Calculated properties

We ran HSE06 on substitutional magnesium on the zinc site (next to 4 Au, 4 Ir and 6 Zn) in Ir$_2$AuZn$_3$ (space group P4/mmm) (1 in 12) and found that its substitution energy is -0.49 eV.

When substitutional barium on the strontium site in SrLaCu$_2$As$_2$ (space group P$\bar{3}$m1) (1 in 4) is calculated with PET-OMat-S (machine-learned potential), the substitution energy is 0.27 eV.

We ran PBEsol on substitutional copper on the hafnium site in scheelite HfGeO$_4$ (1 in 8) and found that its substitution energy is 12.86 eV.

We ran r2SCAN on substitutional lutetium on the scandium site in Mg$_3$Sc$_3$Rh$_2$ (space group P$\bar{6}$2m) (1 in 9) and found that its substitution energy is 0.12 eV.

When substitutional cobalt on the iridium site in ZrTaIr$_2$ (space group P4/mmm) (1 in 16) is calculated with r2SCAN+rVV10, the substitution energy is 1.37 eV.

When Si substituting for As (site 2 of 2) in monoclinic As2Se3 (space group P21/c) (1 in 16) is calculated with r2SCAN+rVV10, the substitution energy is 0.47 eV.

We ran r2SCAN on substitutional molybdenum on the antimony site in Ba$_3$MnSb$_2$O$_9$ (space group P$\bar{3}$m1) (1 in 4) and found that its substitution energy is -1.78 eV.

We ran MACE-MPA-0 (machine-learned potential) on Na substituting for Ca in CaHfPd6 (space group P4/mmm) (1 in 4) and found that its substitution energy is 1.93 eV.

When substitutional scandium on the molybdenum site in ZrMo$_2$VS$_8$ (space group Imm2) (1 in 4) is calculated with r2SCAN (remark: doubtful: it includes the strain energy of another functional's geometry), the substitution energy is -0.27 eV.

When substitutional scandium on the vanadium site in Li$_3$VOF$_5$ (space group P1) (1 in 4) is calculated with r2SCAN, the substitution energy is -1.05 eV.

When substitutional sodium on the cadmium site in Cd$_2$GeAs$_4$ (space group Pnma) (1 in 8) is calculated with PBEsol, the substitution energy is -0.07 eV.

When Ga substituting for Sn in Hf6MnSn2 (space group P-62m) (1 in 6) is calculated with LDA (remark: doubtful: it includes the strain energy of another functional's geometry), the substitution energy is 0.01 eV.

We ran MACE-MPA-0 (machine-learned potential) on substitutional germanium on the indium site (site 1 of 4) in ordered In$_{0.5}$Ga$_{0.5}$P$_{0.75}$As$_{0.25}$ (space group Pm) (1 in 8) and found that its substitution energy is 0.97 eV.

When substitutional platinum on the silver site in Mg$_4$PdAg$_2$ (space group R$\bar{3}$m) (1 in 8) is calculated with mBEEF (remark: doubtful: it includes the strain energy of another functional's geometry), the substitution energy is -1.47 eV.

We ran r2SCAN on substitutional indium on the tin site (6-fold site) in SrSn$_2$Te$_3$ (space group Pmc2$_1$) (1 in 8) and found that its substitution energy is -0.06 eV.

When Pb substituting for In (site 1 of 5) in Ba2In7Al (space group C222) (1 in 21) is calculated with SevenNet-0 (machine-learned potential), the substitution energy is 0.02 eV.